DFT results

electron-impact ion-pair formation from gas-phase Cr(C6H6)(CO)3 producing Cr(CO)3⁻ and C6H6⁺ by ωB97M-V//ωB97X-D3(BJ) (remark: not checked against measurements; the double hybrid and the other functionals disagree; a ground state's spin is unsure) => thermochemical threshold energy at 0 K 10.64 eV
interfacial diffusion of Hf at the Rh(111)/α-Al2O3(0001) coincidence interface with Al termination, coincidence-site match of 3:1 surface cells, θ = 30°, Al2O3 strain -2.2%, -2.2% by DFT (PBEsol) (remark: the same calculation in r2SCAN missed its lab check; an idealized interface; the cell's two interfaces act on each other across the thin layer) => activation energy including any defect formation (along [-101]) 2.73 eV, activation energy including any defect formation (along [1-21]) 2.73 eV, activation energy in the easiest direction minus the bulk's -1.14 eV, activation energy in the easiest direction minus the bulk's, plus the segregation energy -2.28 eV
the aqueous reaction HF + SiH2(OH)(SiH3) → SiHF(OH)(SiH3) + H2, undissociated molecules at 1 mol/L in pure water, no explicit solvent by r2SCAN-D4/SMD//B3LYP-D4 (remark: checked against only a few measurements; the continuum hydrates HF too weakly) => Gibbs energy of reaction at 25 °C -119.8 kJ/mol
monoclinic ZrO2 in P21/c, Si on Zr's site next to Ta on Zr's site, in its lowest form at each charge by r2SCAN meta-GGA (remark: not checked against measurements) => relaxation volume (charge -1, Fermi level at the valence band top) 5.5 Å³, relaxation volume (charge -1, Fermi level at the conduction band bottom) 5.4 Å³, slope of the formation energy with tensile biaxial strain in the (001) plane (charge -1, Fermi level at the valence band top) 50 meV/%, slope of the formation energy with tensile strain under uniaxial stress along [100] (charge -1, Fermi level at the valence band top) -113 meV/%
gas-phase dissociative electron attachment e⁻ + PMe2(NEtMe) → PMe(NEtMe)⁻ + CH3 by r2SCAN-D4//ωB97X-D3(BJ) (remark: not checked against measurements) => thermochemical threshold energy at 0 K 2.26 eV
the aqueous oxidation of the Si-Si bond of SiH(SiH3)F-SiH3 (a cluster model of silicon) by H2O2 with F⁻, 3 further explicit waters, etchant at 1 mol/L, its parts already together, multistep oxidation by ωB97M-V/C-PCM//B3LYP-D4 (remark: this method missed its lab check) => Gibbs energy barrier at 25 °C (largest rise from the reactants or any minimum reached first, even off the path) 47.0 kJ/mol, log10 of the Eyring rate per bond in s⁻¹ (25 °C, 1 mol/L of preassociated etchant) 4.6
the aqueous conversion of [Zn(C5H10NO2S)(H2O)3]⁺ (octahedral, singlet, ligand bound by 1 amine N, 1 carboxyl O and 1 thioether S) to [Zn(C5H10NO2S)(H2O)2]⁺ (square pyramidal, singlet, ligand bound by 1 amine N, 1 carboxyl O and 1 thioether S), balanced by liquid water; ligand, in any protonation state: L-methioninate by PBE0-D3(BJ)/SMD//B3LYP-D4 with no outer waters (remark: not checked against measurements) => standard Gibbs energy change at 25 °C 0.6 kJ/mol
amorphous GaZnO_x (Ga/Zn = 5/1), O atom (bonded to 2 Ga and 1 Zn at 1.78 to 1.97 Å), undefected host, quenched structure no. 3 by r2SCAN meta-GGA (remark: such values missed their lab check; a learned potential made the glass) => quadrupole coupling C_Q of ¹⁷O 5.67 MHz, field-gradient asymmetry η 0.29
Ta substituting for Cu at the Σ5 (310)[001] symmetric tilt grain boundary in fcc Cu, one Ta atom per 0.20 nm² of boundary, pulled along its normal at 0 K with the lateral lattice held, 40-site bicrystal 3.6 Å across at its narrowest with boundaries 12 Å apart, strain counted from the clean bicrystal's length by r2SCAN meta-GGA => distance between the Cu-Cu neighbours that the load stretches most (at the highest stress) 3.35 Å, radius of the largest void, to the nearest nucleus (at the highest stress) 2.2 Å, largest lateral slip between neighbouring atoms (at the highest stress) 0.1 Å
NH2/NH-terminated β-Si3N4(0001) (6.0 and 6.0 nm⁻², respectively), reaction N-SiHCl2* + N → N-SiCl2* + NH (hydrogen abstraction by a radical; following N-H* + SiHCl3 → N-SiHCl2* + HCl; the grafted Si is bonded to one NH of the surface), periodic cell with a 1.50 nm² cross section by HSE06-D3(BJ)//r2SCAN+rVV10 (remark: not checked against measurements) => reaction energy (from the separated reactants to the separated products) 0.25 eV, reaction energy (from the separated reactants to the adsorbed products, before desorption) 0.07 eV, desorption energy of the gaseous product 0.17 eV
bare (110)-oriented tungsten surface, surface W atom (bonded to 10 W, and to Br of the adsorbate; level with the adsorbate-free surface's top heavy atom; one of 6 alike) beside reacted Br2 (split into 2 × Br (on W)), surface coverage 0.88 nm⁻² by r2SCAN ΔSCF on r2SCAN+rVV10 geometries (remark: its lab check passed, but had no case like this; other products may be lower) => core-level W 4f7/2 binding energy (from the Fermi level, calibrated to one measured line) 31.24 eV, core-level W 4f7/2 binding-energy shift (relative to the substrate's own line) -0.15 eV, initial-state part of the W 4f7/2 shift (relative to the substrate's own line) 0.01 eV, final-state (screening) part of the W 4f7/2 shift (relative to the substrate's own line) -0.16 eV
amorphous InZnO_x (In/Zn = 2/1), O atom (bonded to 2 In and 1 Zn; 3.75 Å from the defect) at interstitial H (charge -1; as a hydroxyl; nearest metals Zn at 2.4 Å, Zn at 2.7 Å, Zn at 2.7 Å, In at 2.8 Å and In at 2.9 Å) by r2SCAN meta-GGA (remark: not checked against measurements; a learned potential made the glass; it may ionize in a larger cell; metals trap two of the electrons, and in HSE06 such forms are almost never as stable as charge +1; includes a lasting rearrangement of the glass; without the cell's charged background, about 0.2 eV higher per unit of positive charge; with the core hole its sign may differ) => initial-state O 1s binding-energy shift (relative to its element's mean in the defect-free film) -0.33 eV, initial-state O 1s binding-energy shift (relative to the same atom without the defect) -0.36 eV
Al-site Ru at the coincidence interface of RuAl(110) on O-terminated α-quartz SiO2(0001), 10:6 surface-cell coincidence at 0° rotation, SiO2 strained by 1.1% and -1%, one antisite atom per 1.26 nm² by DFT (PBEsol) (remark: not checked against measurements; an idealized interface, with no sites tried inside the SiO2; the partner has distorted; the interface was relaxed in a higher electronic state) => segregation energy from a substitutional site in bulk RuAl (negative if bound) (most stable site) -0.22 eV
InGaZnO4 (amorphous, low density, 5.24 g/cm³), Ga atom (neighbours O at 1.80, 1.80, 1.81 and 1.97 Å; nearest metal In at 3.00 Å; 2.84 Å from the defect) at an O vacancy (charge +2; the missing O was bonded to 1 In and 2 Ga; nearest metals Ga at 2.0 Å, In at 2.6 Å, Zn at 2.8 Å, Ga at 2.8 Å and Ga at 3.2 Å) by LAK ΔSCF on r2SCAN geometries (remark: not checked against measurements; a learned potential made the glass; includes a lasting rearrangement of the glass; without the cell's charged background, about 0.2 eV higher per unit of positive charge) => core-level Ga 2p binding-energy shift (relative to its element's mean in the defect-free film) -0.38 eV
clean β-Ga2O3(010), ligand transfer O* + NbCl5 → O-NbCl4* + Cl*, which hands Cl to a top Ga atom (originally bonded to 3 O), lateral cell area of 1.37 nm² by r2SCAN+rVV10 (remark: the surface is metastable, as it has a lower form) => Bader charge of the reacting Ga atom at the transition state 1.89 e, Bader charge of the reacting O atom at the transition state -1.18 e, Bader charge of the reacting Nb atom at the transition state 2.52 e, Bader charge of the reacting Cl atom at the transition state -0.56 e
Zr diffusion in Ir (bulk) by DFT (PBEsol) (remark: the same calculation in r2SCAN missed its lab check) => activation energy including any defect formation 4.46 eV
rhombohedral Bi2Se3 in R-3m, rhombohedral, interstitial chromium (Cr_i) by r2SCAN+rVV10 => Bader charge of the Cr atom (defect charge +3) 1.26 e, Bader charge of the Cr atom (defect charge +2) 1.15 e, Bader charge of the Cr atom (defect charge +1) 1.01 e
4H-SiC, pair made of an arsenic-for-silicon substitution and a scandium-for-silicon substitution (AsSi–ScSi), 4H polytype, charge +1, spin 1/2, on the hexagonal site of Si and the quasi-cubic site of Si, about Cs symmetry, nucleus: As with 4 C at 1.88 to 1.94 Å, part of the defect, 5.11 Å from the atom with the most spin by HSE06 hybrid DFT (remark: the isotropic part lacks core polarization; in a test radical the isotropic part was over 25% off the all-electron value) => isotropic ⁷⁵As hyperfine coupling a 0.61 MHz, axial ⁷⁵As hyperfine coupling b (A∥ = a + 2b) 0.18 MHz
bare Ni(111), ordered monolayer of the phosphonic acid C18H39O3P (R-PO(OH)2 → RPO3* + H2, R = octadecyl), 3.21 molecules per nm², 1 per cell by optB88-vdW on rev-vdW-DF2 geometries (remark: not checked against measurements; uncertain by about 0.2 μB) => change in the ferromagnetic slab's spin moment on coating 0.4 μB per molecule
6-layer WSe2 multilayer stacked AbA BcB CaC AbA CaC BcB from the bottom up, site order: bottom to top, uppercase = anion by r2SCAN+rVV10 (remark: not checked against measurements) => mean electrostatic potential at layer 2's atoms minus layer 1's (from the bottom) -40.3 mV, electron transfer upward from layer 1 to layer 2 1.35 ×10¹² cm⁻², mean electrostatic potential at layer 3's atoms minus layer 2's (from the bottom) -48.9 mV, electron transfer upward from layer 2 to layer 3 1.45 ×10¹² cm⁻², mean electrostatic potential at layer 4's atoms minus layer 3's (from the bottom) -47.8 mV, electron transfer upward from layer 3 to layer 4 1.47 ×10¹² cm⁻²
Zn4SeS3 in P-43m, interstitial C, an ordered alloy by HSE06 hybrid DFT (remark: a lower state may be missing; a charge may not be stable; this method missed its lab check) => highest stable charge 3 e
MgO, rhodium-for-magnesium substitution (RhMg), charge -1, spin 1, about Oh symmetry, nucleus: Rh with 6 O at 2.28 Å, part of the defect and with the most spin by PBEsol on HSE06 geometries => net spin on the atom (in its Voronoi cell) 1.540 electrons
Ru2Al3 in I4/mmm, Be on Al's site, the lowest of the inequivalent sites, rich limits set by the pure elements or spontaneous vacancies, ignoring other compounds by r2SCAN meta-GGA (remark: not checked against measurements) => solution energy (Ru-rich, Be from bulk Be) -0.31 eV, solution energy (Al-rich, Be from bulk Be) 0.97 eV
reaction Ru(CH2CHCHCH2)(PhEt)* → Ru(PhEt)* + CH2CHCHCH2* on Ru(0001) precovered with 10.1 H per nm², 1.59 nm² cell, PhEt: ethylbenzene by harmonic transition-state theory on RPBE//rev-vdW-DF2 (remark: an adsorbate's ring lies on the surface, and has nearly left its metal; the barrier may be far too high, as the path may not begin at the reactant's lowest pose; the search may have missed a lower arrangement of the layer; the saddle is mainly another motion than the bond's breaking; may be too fast, as any rise to the separated fragments isn't counted) => log10 of the forward rate constant in s⁻¹ (200 °C) -2.7, log10 of the forward rate constant in s⁻¹ (300 °C) 0.3, log10 of the forward rate constant in s⁻¹ (400 °C) 2.4